DFT (r2SCAN) run on CsSrI3 (100) in Pnma finished: specific surface energy = 0.17 J/m^2
DFT (r2SCAN) run on Ca4SiO2 in Cmmm finished: magnetic moment = 0.00 μB per atom
DFT (r2SCAN) run on Ba2CuCoN2 in Fmmm finished: largest atomic magnetic moment = 1.64 μ_B, magnetization = 0.00 T, magnitude of the spin polarisation P at the Fermi energy = 0.00 %, min(E_non-FM) − EFM = -92 meV per magnetic atom
DFT (r2SCAN) run on MnAl2VS5 in P2/m finished: stabilisation energy of spiral magnetic order with respect to the lowest-energy collinear order = 0.0 meV per magnetic atom, spin-spiral rotation angle per unit length = 0 ° per nm, departure from collinearity between the closest mutually rotated neighbouring moments in the spiral = 0.00 °